First-principles data

1. In$_{2}$GaTe$_{4}$ (P3m1), 2D sheet, number of layers: 1: MACE-MPA-0 (machine-learned potential) (remark: doubtful: it includes the strain energy of another functional's geometry) heat of formation -0.31 eV per atom
2. MgAg$_{2}$ (Immm): LDA heat of formation -0.20 eV per atom
3. Hf3ZrTeS4Se3 (Cm): r2SCAN+D3(BJ) heat of formation -1.65 eV per atom
4. TiS$_{2}$ (I-42d): revPBE (remark: doubtful: it includes the strain energy of another functional's geometry) heat of formation -1.01 eV per atom [measured: TiS2 (hexagonal, P-3m1): formation enthalpy -407.1 kJ/mol, or -1.406 eV/atom (298 K)]
5. Mg2Zn (C2/c): PBE heat of formation -0.03 eV per atom
6. ZrP2 (Pnma): PBEsol heat of formation -1.09 eV per atom
7. ordered LiCl$_{0.75}$Br$_{0.25}$ (R-3m): r2SCAN+D3(BJ) (remark: doubtful: it includes the strain energy of another functional's geometry) heat of formation -2.06 eV per atom
8. chalcopyrite MgGeP$_{2}$: PBEsol heat of formation -0.29 eV per atom